Formula; Case; Functional; Remark; Al 2p3/2 BE shift from the substrate signal [eV]; Initial-state Al 2p3/2 chemical shift referenced to the substrate signal [eV]; Final-state relaxation term in BE(Al 2p3/2) − BE(substrate Al 2p3/2) [eV]
bare AlN (10-10) substrate; "surface Al atom (bonded to 3 N, and to F of the adsorbate; 0.2 Å below the adsorbate-free surface's top heavy atom; one of 2 alike) beside intact adsorbed hexafluoroacetylacetone (enol), coverage 1.08 per nm²"; r²SCAN ΔSCF on r²SCAN+rVV10 geometries; "its lab check passed, but had no case like this; at best metastable, as a reacted form is lower"; 0.79; 0.52; 0.27
chlorinated α-Al2O3(0001) slab with a terminal Cl density of 5.1 nm⁻² and a bridging OH density of 5.1 nm⁻²; "surface Al atom (bonded to 3 O and 2 Cl; 1.9 Å below the adsorbate-free surface's top heavy atom) beside the adsorbed product of the step O-H* + Zr(NMe2)4 → O-Zr(NMe2)3* + HNMe2, coverage 0.73 per nm²"; r²SCAN ΔSCF on r²SCAN+rVV10 geometries; "its lab check passed, but had no case like this; the product may have lower forms"; 0.06; 0.06; 0.00